We ran PBEsol ΔSCF on r2SCAN geometries on a Zr atom (bonded to 7 O at 1.99 to 2.79 Å; bonded to the added O; 3.6 Å into the amorphous ZrO2 from the electrode's outer plane) at interstitial O (1.7 Å into the amorphous ZrO2 from the electrode's outer plane) in a stack of metal-insulator-metal stack (amorphous ZrO2, TiN(001) electrodes, O excess of 5.2 atoms/nm²) (remark: atoms' shifts narrowly missed their lab check; one small model of the interface; includes a wider rearrangement of the stack; atoms move off their sites; the shift's zero is unsure by a few tenths of an eV) and found that its Zr 3d XPS chemical shift from the mean binding energy 3–5.5 Å from the metal electrode in defect-free amorphous ZrO2 is -0.51 eV, its Zr 3d initial-state BE shift relative to the average for atoms between 3 and 5.5 Å from the metal in pristine amorphous ZrO2 is -0.65 eV and its final-state (screening) contribution to the Zr 3d binding-energy shift with respect to the mean peak position 3–5.5 Å from the metal in amorphous ZrO2 without the defect is 0.14 eV.
We ran HSE06 ΔSCF on a Zr atom (bonded to 7 O at 1.96 to 2.42 Å; 0.3 Å into the amorphous SiO2 from the SiO2/Hf0.5Zr0.5O2 interface nearest the channel's lower face) in a stack of Si(001)/SiO2/Hf0.5Zr0.5O2 stack (remark: atoms' shifts narrowly missed their lab check; one small model of the interface; a final state kept from drawing electrons into an empty level; includes this model's interface dipole) and found that its Zr 3d binding energy shift relative to the average inside the amorphous Hf0.5Zr0.5O2 is 0.05 eV.
We ran PBEsol ΔSCF on r2SCAN geometries on the vacancy–zirconium complex (V_Si–Zr_Si) in quartz (silicon(IV) oxide) (space group P3221) (charge 0, atom: Zr with 6 O at 1.91 to 2.79 Å, part of the defect) (remark: such values missed their lab check, which had only other elements) and found that its Zr 3d XPS chemical shift vs. Zr on the Si site (q = 0) is 0.37 eV.
We ran PBEsol ΔSCF on r2SCAN geometries on a niobium-for-zirconium substitution (Nb_Zr) in monoclinic zirconium(IV) oxide (charge +1, atom: Zr with 7 O at 2.05 to 2.24 Å, 3.9 Å from the defect) (remark: such values missed their lab check, which had only other elements) and found that its Zr 3d binding energy shift with respect to the pristine bulk is 0.25 eV.
When a Zr atom (bonded to 6 O at 2.01 to 2.36 Å; 2.2 Å from the defect's centre; 3.7 Å into the orthorhombic Hf0.5Zr0.5O2 from the interface) at an O vacancy (charge 0; 1.8 Å into the orthorhombic Hf0.5Zr0.5O2 from the interface) in a stack of orthorhombic-phase (100) Hf0.5Zr0.5O2 on top of a-SiO2 is calculated with PBEsol ΔSCF on HSE06 geometries (remark: atoms' shifts narrowly missed their lab check; one small model of the interface; the alloy is an ordered stand-in), the ΔE_B(Zr 3d) relative to the same atom in the defect-free system is -0.87 eV, the Zr 3d chemical shift due to initial-state effects, relative to the same atom in the defect-free system is -0.44 eV and the screening part of the defect-induced Zr 3d core-level shift (same atom, with vs. without the defect) is -0.43 eV.
When a Zr atom (bonded to 6 O at 2.06 to 2.14 Å; 5.0 Å into the amorphous ZrO2 from the electrode's outer plane) in a stack of a-ZrO2 between platinum (111) contacts is calculated with PBEsol ΔSCF on r2SCAN geometries (remark: atoms' shifts narrowly missed their lab check; one small model of the interface; the shift's zero is unsure by a few tenths of an eV), the ΔE_B(Zr 3d) relative to the a-ZrO2 average taken 3–5.5 Å from the metal electrode is -0.22 eV, the initial-state Zr 3d binding-energy shift, referenced to the average in the a-ZrO2 at 3–5.5 Å from the metal is -0.27 eV and the final-state contribution to the Zr 3d core-level shift relative to the mean line in amorphous ZrO2 3 to 5.5 Å from the metal is 0.05 eV.
We ran HSE06 ΔSCF on r2SCAN geometries on interstitial H next to interstitial H in HfZrO4 (space group Pc) (polar orthorhombic phase, Hf and Zr in alternate (001) planes, charge 0, atom: Zr with 7 O at 2.07 to 2.37 Å and 2 H at 2.08 to 2.30 Å, 2.1 Å from the defect) (remark: such values missed their lab check, which had only other elements) and found that its Zr 3d binding energy shift with respect to the pristine bulk is 0.09 eV.
We ran PBEsol ΔSCF on HSE06 geometries on a Zr atom (bonded to 5 O at 2.04 to 2.48 Å; 2.5 Å from the defect's centre; 2.0 Å into the amorphous ZrO2 from the interface) at an O vacancy (charge 0; 3.1 Å into the amorphous ZrO2 from the interface) in a stack of a-ZrO2/a-Al2O3 stack (remark: atoms' shifts narrowly missed their lab check; one small model of the interface; includes a wider rearrangement of the stack) and found that its Zr 3d BE shift (reference: mean peak position inside the amorphous ZrO2, defect absent) is -1.24 eV, its initial-state (IS) core-level shift ΔE_IS of Zr 3d, with the mean binding energy inside the defect-free amorphous ZrO2 taken as zero is -0.68 eV and its final-state relaxation component of the zirconium 3d photoemission shift from the average line inside the amorphous ZrO2 before the defect is introduced is -0.56 eV.
We ran PBEsol ΔSCF on HSE06 geometries on a Zr atom (bonded to 7 O at 2.05 to 2.27 Å; 6.3 Å into the monoclinic ZrO2 from the interface) in a stack of m-ZrO2(001)/a-SiO2 heterostructure (remark: atoms' shifts narrowly missed their lab check; one small model of the interface) and found that its Zr 3d core-electron binding energy (CEBE) minus its mean inside the monoclinic ZrO2 is 0.05 eV, its initial-state part of the Zr 3d shift (relative to the mean line inside the monoclinic ZrO2) is 0.06 eV and its final-state (screening) part of the Zr 3d shift (relative to the mean line inside the monoclinic ZrO2) is -0.01 eV.
We ran PBEsol ΔSCF on HSE06 geometries on a Zr atom (bonded to 5 O at 1.90 to 2.21 Å; 2.8 Å into the amorphous ZrO2 from the SiO2/ZrO2 interface nearest the channel's lower face) in a stack of Si(001)/SiO2/ZrO2 stack (remark: atoms' shifts narrowly missed their lab check; one small model of the interface; a final state kept from drawing electrons into an empty level) and found that its Zr 3d binding energy shift relative to the average inside the amorphous ZrO2 is -0.04 eV, its initial-state ΔBE(Zr 3d) vs. mean line in the a-ZrO2 interior is -0.16 eV and its final-state part of the Zr 3d CLS (vs. a-ZrO2 interior mean) is 0.12 eV.
We ran HSE06 ΔSCF on r2SCAN geometries on the zirconium–carbon complex (Zr_Hf–C_O) in monoclinic hafnium(IV) oxide (charge -2, on the O site with 4 Hf at 2.14 to 2.25 Å, atom: Zr with 6 O at 2.09 to 2.29 Å and 1 C at 2.10 Å, part of the defect) (remark: such values missed their lab check, which had only other elements) and found that its Zr 3d XPS chemical shift vs. Zr on the Hf site (q = 0) is -1.81 eV.